Task: estimate the Boltzmann equation in r2SCAN, with Cd's mass set to 200.6 result for CdMg3O4 (Pmn2_1, no. 31) (temperature: 300, mass of: Cd, mass: 200.6).
Answer: wave-like tunneling fraction of the lattice thermal conductivity at 300 K from the Boltzmann transport equation in r2SCAN with the mass of one element altered 1.45 %, r2SCAN BTE 4ph share of heat-carrying phonon scattering at T = 300 K with mass substitution on one element 7.0 %, phonon mean free path at 50% cumulative lattice thermal conductivity at 300 K (BTE, r2SCAN, one element's mass changed) 242.8 nm, lattice thermal conductivity along the a axis at 300 K from the Boltzmann transport equation in r2SCAN with the atomic mass of one element changed 19.45 W/m-K, κl,b (300 K, BTE, r2SCAN, mass substitution on one element) 16.32 W/m-K and r²SCAN Boltzmann transport lattice thermal conductivity κ_lat along c at 300 K with an artificial mass for one element 23.85 W/m-K

Task: estimate the Boltzmann equation in r2SCAN, with Zn's mass set to 38 result for ZnAl2O4 spinel (Fd-3m) (temperature: 300, mass of: Zn, mass: 38.0).
Answer: wave-like tunneling fraction of the lattice thermal conductivity at 300 K from the Boltzmann transport equation in r2SCAN with the mass of one element altered 3.10 %, r2SCAN BTE 4ph share of heat-carrying phonon scattering at T = 300 K with mass substitution on one element 2.7 %, phonon mean free path at 50% cumulative lattice thermal conductivity at 300 K (BTE, r2SCAN, one element's mass changed) 116.3 nm, lattice thermal conductivity along the a axis at 300 K from the Boltzmann transport equation in r2SCAN with the atomic mass of one element changed 34.58 W/m-K, κl,b (300 K, BTE, r2SCAN, mass substitution on one element) 34.58 W/m-K and r²SCAN Boltzmann transport lattice thermal conductivity κ_lat along c at 300 K with an artificial mass for one element 34.58 W/m-K

Q: What does Boltzmann equation in r2SCAN+rVV10, with Mo's mass set to 300 give for MoTeS (P-3m1, no. 164) (temperature: 300, mass of: Mo, mass: 300.0)?
A: The wave-like tunneling fraction of the lattice thermal conductivity at 300 K from the Boltzmann transport equation in r2SCAN with the mass of one element altered is 0.11 %, the r2SCAN BTE 4ph share of heat-carrying phonon scattering at T = 300 K with mass substitution on one element is 2.7 %, the phonon mean free path at 50% cumulative lattice thermal conductivity at 300 K (BTE, r2SCAN, one element's mass changed) is 111.3 nm, the lattice thermal conductivity along the a axis at 300 K from the Boltzmann transport equation in r2SCAN with the atomic mass of one element changed is 31.94 W/m-K, the κl,b (300 K, BTE, r2SCAN, mass substitution on one element) is 31.94 W/m-K and the r²SCAN Boltzmann transport lattice thermal conductivity κ_lat along c at 300 K with an artificial mass for one element is 0.66 W/m-K.

Q: What does Boltzmann equation in r2SCAN, with La's mass set to 40.1 give for LaCa2KF8 (P4/mmm, no. 123) (temperature: 300, mass of: La, mass: 40.1)?
A: The wave-like tunneling fraction of the lattice thermal conductivity at 300 K from the Boltzmann transport equation in r2SCAN with the mass of one element altered is 16.44 %, the r2SCAN BTE 4ph share of heat-carrying phonon scattering at T = 300 K with mass substitution on one element is 11.0 %, the phonon mean free path at 50% cumulative lattice thermal conductivity at 300 K (BTE, r2SCAN, one element's mass changed) is 10.0 nm, the lattice thermal conductivity along the a axis at 300 K from the Boltzmann transport equation in r2SCAN with the atomic mass of one element changed is 3.64 W/m-K, the κl,b (300 K, BTE, r2SCAN, mass substitution on one element) is 3.64 W/m-K and the r²SCAN Boltzmann transport lattice thermal conductivity κ_lat along c at 300 K with an artificial mass for one element is 4.07 W/m-K.

Q: What does Boltzmann equation in r2SCAN, with Ca's mass set to 87.6 give for Ca(N3)2 (Fddd) (temperature: 300, grain: 50, mass of: Ca, mass: 87.6)?
A: The wave-like tunneling fraction of the lattice thermal conductivity at 300 K from the Boltzmann transport equation in r2SCAN with the mass of one element altered is 20.00 %, the r2SCAN BTE 4ph share of heat-carrying phonon scattering at T = 300 K with mass substitution on one element is 28.0 %, the phonon mean free path at 50% cumulative lattice thermal conductivity at 300 K (BTE, r2SCAN, one element's mass changed) is 7.7 nm, the lattice thermal conductivity along the a axis at 300 K from the Boltzmann transport equation in r2SCAN with the atomic mass of one element changed is 2.30 W/m-K, the κl,b (300 K, BTE, r2SCAN, mass substitution on one element) is 2.53 W/m-K and the r²SCAN Boltzmann transport lattice thermal conductivity κ_lat along c at 300 K with an artificial mass for one element is 1.63 W/m-K.

Q: What does Boltzmann equation in r2SCAN+rVV10, with P's mass set to 118.7 give for BeSnP2 (I-42d) (temperature: 300, mass of: P, mass: 118.7)?
A: The wave-like tunneling fraction of the lattice thermal conductivity at 300 K from the Boltzmann transport equation in r2SCAN with the mass of one element altered is 0.00 %, the r2SCAN BTE 4ph share of heat-carrying phonon scattering at T = 300 K with mass substitution on one element is 6.0 %, the phonon mean free path at 50% cumulative lattice thermal conductivity at 300 K (BTE, r2SCAN, one element's mass changed) is 375.9 nm, the lattice thermal conductivity along the a axis at 300 K from the Boltzmann transport equation in r2SCAN with the atomic mass of one element changed is 30.47 W/m-K, the κl,b (300 K, BTE, r2SCAN, mass substitution on one element) is 30.47 W/m-K and the r²SCAN Boltzmann transport lattice thermal conductivity κ_lat along c at 300 K with an artificial mass for one element is 28.85 W/m-K.

Q: What does Boltzmann equation in r2SCAN, with Hg's mass set to 65.4 give for Zn2HgMg2Se5 (C2, no. 5) (temperature: 300, mass of: Hg, mass: 65.4)?
A: The wave-like tunneling fraction of the lattice thermal conductivity at 300 K from the Boltzmann transport equation in r2SCAN with the mass of one element altered is 2.54 %, the r2SCAN BTE 4ph share of heat-carrying phonon scattering at T = 300 K with mass substitution on one element is 20.8 %, the phonon mean free path at 50% cumulative lattice thermal conductivity at 300 K (BTE, r2SCAN, one element's mass changed) is 117.4 nm, the lattice thermal conductivity along the a axis at 300 K from the Boltzmann transport equation in r2SCAN with the atomic mass of one element changed is 4.43 W/m-K, the κl,b (300 K, BTE, r2SCAN, mass substitution on one element) is 4.59 W/m-K and the r²SCAN Boltzmann transport lattice thermal conductivity κ_lat along c at 300 K with an artificial mass for one element is 4.33 W/m-K.

Q: What does Boltzmann equation in r2SCAN, with Cd's mass set to 200.6 give for Cd2AgBS4 (Pmn2_1, no. 31) (temperature: 300, mass of: Cd, mass: 200.6)?
A: The wave-like tunneling fraction of the lattice thermal conductivity at 300 K from the Boltzmann transport equation in r2SCAN with the mass of one element altered is 6.71 %, the r2SCAN BTE 4ph share of heat-carrying phonon scattering at T = 300 K with mass substitution on one element is 17.4 %, the phonon mean free path at 50% cumulative lattice thermal conductivity at 300 K (BTE, r2SCAN, one element's mass changed) is 77.2 nm, the lattice thermal conductivity along the a axis at 300 K from the Boltzmann transport equation in r2SCAN with the atomic mass of one element changed is 1.41 W/m-K, the κl,b (300 K, BTE, r2SCAN, mass substitution on one element) is 1.34 W/m-K and the r²SCAN Boltzmann transport lattice thermal conductivity κ_lat along c at 300 K with an artificial mass for one element is 1.57 W/m-K.

Task: estimate the Boltzmann equation in r2SCAN, with F's mass set to 1 result for InBaGeF (P3m1, no. 156) (temperature: 300, grain: 20, mass of: F, mass: 1.0).
Answer: wave-like tunneling fraction of the lattice thermal conductivity at 300 K from the Boltzmann transport equation in r2SCAN with the mass of one element altered 5.28 %, r2SCAN BTE 4ph share of heat-carrying phonon scattering at T = 300 K with mass substitution on one element 23.7 %, phonon mean free path at 50% cumulative lattice thermal conductivity at 300 K (BTE, r2SCAN, one element's mass changed) 13.6 nm, lattice thermal conductivity along the a axis at 300 K from the Boltzmann transport equation in r2SCAN with the atomic mass of one element changed 2.43 W/m-K, κl,b (300 K, BTE, r2SCAN, mass substitution on one element) 2.43 W/m-K and r²SCAN Boltzmann transport lattice thermal conductivity κ_lat along c at 300 K with an artificial mass for one element 1.12 W/m-K

Task: estimate the Boltzmann equation in r2SCAN, with Cd's mass set to 24.3 result for Pt3CdO6 (Cmmm, no. 65) (temperature: 300, mass of: Cd, mass: 24.3).
Answer: wave-like tunneling fraction of the lattice thermal conductivity at 300 K from the Boltzmann transport equation in r2SCAN with the mass of one element altered 0.33 %, r2SCAN BTE 4ph share of heat-carrying phonon scattering at T = 300 K with mass substitution on one element 3.7 %, phonon mean free path at 50% cumulative lattice thermal conductivity at 300 K (BTE, r2SCAN, one element's mass changed) 158.7 nm, lattice thermal conductivity along the a axis at 300 K from the Boltzmann transport equation in r2SCAN with the atomic mass of one element changed 49.86 W/m-K, κl,b (300 K, BTE, r2SCAN, mass substitution on one element) 38.14 W/m-K and r²SCAN Boltzmann transport lattice thermal conductivity κ_lat along c at 300 K with an artificial mass for one element 60.72 W/m-K

Q: What does Boltzmann equation in r2SCAN+rVV10, with Bi's mass set to 103 give for BiRhS (P213) (temperature: 300, mass of: Bi, mass: 103.0)?
A: The wave-like tunneling fraction of the lattice thermal conductivity at 300 K from the Boltzmann transport equation in r2SCAN with the mass of one element altered is 0.36 %, the r2SCAN BTE 4ph share of heat-carrying phonon scattering at T = 300 K with mass substitution on one element is 3.1 %, the phonon mean free path at 50% cumulative lattice thermal conductivity at 300 K (BTE, r2SCAN, one element's mass changed) is 114.8 nm, the lattice thermal conductivity along the a axis at 300 K from the Boltzmann transport equation in r2SCAN with the atomic mass of one element changed is 17.09 W/m-K, the κl,b (300 K, BTE, r2SCAN, mass substitution on one element) is 17.09 W/m-K and the r²SCAN Boltzmann transport lattice thermal conductivity κ_lat along c at 300 K with an artificial mass for one element is 17.09 W/m-K.

Task: estimate the Boltzmann equation in r2SCAN, with Li's mass set to 107.9 result for Li2ZnSnTe4 (I-42m) (temperature: 300, mass of: Li, mass: 107.9).
Answer: wave-like tunneling fraction of the lattice thermal conductivity at 300 K from the Boltzmann transport equation in r2SCAN with the mass of one element altered 3.00 %, r2SCAN BTE 4ph share of heat-carrying phonon scattering at T = 300 K with mass substitution on one element 16.0 %, phonon mean free path at 50% cumulative lattice thermal conductivity at 300 K (BTE, r2SCAN, one element's mass changed) 55.6 nm, lattice thermal conductivity along the a axis at 300 K from the Boltzmann transport equation in r2SCAN with the atomic mass of one element changed 3.41 W/m-K, κl,b (300 K, BTE, r2SCAN, mass substitution on one element) 3.41 W/m-K and r²SCAN Boltzmann transport lattice thermal conductivity κ_lat along c at 300 K with an artificial mass for one element 1.88 W/m-K

Q: What does Boltzmann equation in r2SCAN+rVV10, with Cd's mass set to 200.6 give for Cd2MgSe2S (Cmc2_1, no. 36) (temperature: 300, mass of: Cd, mass: 200.6)?
A: The wave-like tunneling fraction of the lattice thermal conductivity at 300 K from the Boltzmann transport equation in r2SCAN with the mass of one element altered is 2.02 %, the r2SCAN BTE 4ph share of heat-carrying phonon scattering at T = 300 K with mass substitution on one element is 21.9 %, the phonon mean free path at 50% cumulative lattice thermal conductivity at 300 K (BTE, r2SCAN, one element's mass changed) is 169.2 nm, the lattice thermal conductivity along the a axis at 300 K from the Boltzmann transport equation in r2SCAN with the atomic mass of one element changed is 3.25 W/m-K, the κl,b (300 K, BTE, r2SCAN, mass substitution on one element) is 3.40 W/m-K and the r²SCAN Boltzmann transport lattice thermal conductivity κ_lat along c at 300 K with an artificial mass for one element is 3.82 W/m-K.

Q: What does Boltzmann equation in r2SCAN, with Cd's mass set to 24.3 give for chalcopyrite CdGeP2 (I-42d, no. 122) (temperature: 300, mass of: Cd, mass: 24.3)?
A: The wave-like tunneling fraction of the lattice thermal conductivity at 300 K from the Boltzmann transport equation in r2SCAN with the mass of one element altered is 1.00 %, the r2SCAN BTE 4ph share of heat-carrying phonon scattering at T = 300 K with mass substitution on one element is 8.4 %, the phonon mean free path at 50% cumulative lattice thermal conductivity at 300 K (BTE, r2SCAN, one element's mass changed) is 238.4 nm, the lattice thermal conductivity along the a axis at 300 K from the Boltzmann transport equation in r2SCAN with the atomic mass of one element changed is 22.69 W/m-K, the κl,b (300 K, BTE, r2SCAN, mass substitution on one element) is 22.69 W/m-K and the r²SCAN Boltzmann transport lattice thermal conductivity κ_lat along c at 300 K with an artificial mass for one element is 25.27 W/m-K.

Q: What does Boltzmann equation in r2SCAN+rVV10, with Mg's mass set to 112.4 give for CdMg2Te3 (Imm2, no. 44) (temperature: 300, mass of: Mg, mass: 112.4)?
A: The wave-like tunneling fraction of the lattice thermal conductivity at 300 K from the Boltzmann transport equation in r2SCAN with the mass of one element altered is 1.61 %, the r2SCAN BTE 4ph share of heat-carrying phonon scattering at T = 300 K with mass substitution on one element is 24.0 %, the phonon mean free path at 50% cumulative lattice thermal conductivity at 300 K (BTE, r2SCAN, one element's mass changed) is 146.9 nm, the lattice thermal conductivity along the a axis at 300 K from the Boltzmann transport equation in r2SCAN with the atomic mass of one element changed is 6.62 W/m-K, the κl,b (300 K, BTE, r2SCAN, mass substitution on one element) is 6.15 W/m-K and the r²SCAN Boltzmann transport lattice thermal conductivity κ_lat along c at 300 K with an artificial mass for one element is 6.07 W/m-K.

Q: What does Boltzmann equation in r2SCAN, with Hg's mass set to 112.4 give for Mg2HgTe3 (Imm2) (temperature: 300, mass of: Hg, mass: 112.4)?
A: The wave-like tunneling fraction of the lattice thermal conductivity at 300 K from the Boltzmann transport equation in r2SCAN with the mass of one element altered is 2.74 %, the r2SCAN BTE 4ph share of heat-carrying phonon scattering at T = 300 K with mass substitution on one element is 28.5 %, the phonon mean free path at 50% cumulative lattice thermal conductivity at 300 K (BTE, r2SCAN, one element's mass changed) is 85.7 nm, the lattice thermal conductivity along the a axis at 300 K from the Boltzmann transport equation in r2SCAN with the atomic mass of one element changed is 2.13 W/m-K, the κl,b (300 K, BTE, r2SCAN, mass substitution on one element) is 2.85 W/m-K and the r²SCAN Boltzmann transport lattice thermal conductivity κ_lat along c at 300 K with an artificial mass for one element is 2.31 W/m-K.